compound & space group & system & method & remark & electron affinity [eV] & experiment \\
\hline
aluminum monophosphide & - & (110)-oriented film, approx. thickness 10 Å, As instead of the outermost P & GGA-PBEsol & - & 4.7 & - \\
ordered GaSe$_{0.125}$S$_{0.875}$ & - & atomically thin sheet & HSE06@PBE & doubtful & 3.4 & - \\
ordered Hf$_{0.5}$Zr$_{0.5}$S$_2$ & C2/m & atomically thin sheet, 2-layer stack & LDA & - & 5.7 & - \\
(11$\bar{2}$0) AgGaSeTe surface & P3m1 & 5.8 Å thick film & LDA & doubtful: the cells may differ in a second way, such as a distortion that only some of them made, so their differences needn't come from the stated change & 4.6 & - \\
(001) rutile-type zirconium(IV) oxide surface & - & 6.5 Å thick film & LAK & - & 2.3 & ZrO2 (phase not stated): electron affinity = 2.5 eV \\
rutile GeO2 & P42/mnm & (001) surface, 5.8 Å film & GGA-PBEsol & - & 6.0 & - \\
ZrSnS$_4$ & P2/m & atomically thin sheet, 2-layer stack & HSE06 & - & 6.1 & - \\
(11$\bar{2}$0) ordered CdS$_{0.5}$Se$_{0.5}$ surface & R3m & 8.4 Å thick film & HSE06@PBE & - & 4.1 & - \\
Hf3ZrS4Se4 & Pm & sheet, 2 layers & LDA & - & 5.5 & - \\
(11$\bar{2}$0) InGaAlP$_3$ surface & P3m1 & 8.0 Å thick film & LAK & - & 3.9 & - \\
(010) chromous fluoride surface & P2$_1$/c & 6.9 Å thick film & PBE+U & - & 4.1 & - \\
(10$\bar{1}$0) magnesium monosulfide surface & P6$_3$mc & 3.5 Å thick film & r²SCAN & - & 2.2 & - \\